Simulation summary

## RuIrCo2 (P4/mmm), on the lattice of TaIrCo2
PET-OMat-S (machine-learned potential) results
lowest zone-center optical phonon frequency (negative if imaginary): 113.5 cm⁻¹

## ZnZrSb2 (R3m)
PET-OMAD-S (machine-learned potential) results
lowest zone-center optical phonon frequency (negative if imaginary): 21.28 cm⁻¹

## Zn2SeTe (P3m1)
Stillinger-Weber (force field) results
lowest zone-center optical phonon frequency (negative if imaginary): 32.58 cm⁻¹

## wurtzite InAs (P63mc)
r2SCAN+D3(BJ)-ATM results
lowest zone-center optical phonon frequency (negative if imaginary): 41.12 cm⁻¹

## LaTiAl2O6 (R32)
MACE-MPA-0 (machine-learned potential) results
lowest zone-center optical phonon frequency (negative if imaginary): -227.4 cm⁻¹

## tetragonal YC2 (I4/mmm)
MACE-MPA-0 (machine-learned potential) results
lowest zone-center optical phonon frequency (negative if imaginary): 282.7 cm⁻¹

## Li2Ca2SbAs (Pmm2)
PBE results
lowest zone-center optical phonon frequency (negative if imaginary): 24.99 cm⁻¹

## SrAuAs (P63/mmc)
RPBE results
lowest zone-center optical phonon frequency (negative if imaginary): 45.20 cm⁻¹

## tetrataenite (NiFe), +2% isotropic strain within the (001) plane
SevenNet-l3i5 (machine-learned potential) results
lowest zone-center optical phonon frequency (negative if imaginary): 191.8 cm⁻¹

## monoclinic NaOH
r²SCAN results
lowest zone-center optical phonon frequency (negative if imaginary): -261.0 cm⁻¹
orientationally averaged electronic relative permittivity εr,∞: 2.235
mean long-wavelength refractive index: 1.495
observed: NaOH (orthorhombic, Cmcm): refractive index = 1.47 (at 589 nm, middle principal value)

## PtGeAs (F-43m)
MACE-MPA-0 (machine-learned potential) results
lowest zone-center optical phonon frequency (negative if imaginary): 133.9 cm⁻¹

## TiFe2Pd (P4mm)
PBE results
lowest zone-center optical phonon frequency (negative if imaginary): 143.6 cm⁻¹

## ZrMoN2 (P-6m2)
PET-OMAD-S (machine-learned potential) results
lowest zone-center optical phonon frequency (negative if imaginary): 150.9 cm⁻¹

## InLiO (P4/mmm), at 5 GPa
LDA results
lowest zone-center optical phonon frequency (negative if imaginary): 78.27 cm⁻¹

## Al2Cu (I4/mmm), P = 9 GPa
SevenNet-l3i5 (machine-learned potential) results
lowest zone-center optical phonon frequency (negative if imaginary): 183.4 cm⁻¹

## wurtzite MgTe (P63mc)
PBE+D3(BJ) results
lowest zone-center optical phonon frequency (negative if imaginary): 34.99 cm⁻¹

## Ti3Mn (Cmmm)
PET-OMat-S (machine-learned potential) results
lowest zone-center optical phonon frequency (negative if imaginary): -58.76 cm⁻¹

## alpha-GeTe
LDA results
lowest zone-center optical phonon frequency (negative if imaginary): 88.12 cm⁻¹

## SiGe7 (P3m1), under uniaxial strain of -1.5% in the [0001] direction
PBEsol results
lowest zone-center optical phonon frequency (negative if imaginary): 47.09 cm⁻¹

## AgCuO (Cmme), P = 5 GPa
PET-OMAD-S (machine-learned potential) results
lowest zone-center optical phonon frequency (negative if imaginary): 27.32 cm⁻¹

## Ag5FBr4 (I4/mmm)
GFN1-xTB (tight binding) results
lowest zone-center optical phonon frequency (negative if imaginary): -47.64 cm⁻¹

## L12-ordered Au3Cu, +1.5% isotropic strain within the (001) plane
PBE results
lowest zone-center optical phonon frequency (negative if imaginary): 71.26 cm⁻¹

## wurtzite InSb (P63mc), under uniaxial strain of +1.2% in the [11-20] direction
PET-OMat-S (machine-learned potential) results
lowest zone-center optical phonon frequency (negative if imaginary): 30.68 cm⁻¹

## Al4SeS3 (P3m1)
PET-OMat-S+D3(BJ) (machine-learned potential) results
lowest zone-center optical phonon frequency (negative if imaginary): -33.43 cm⁻¹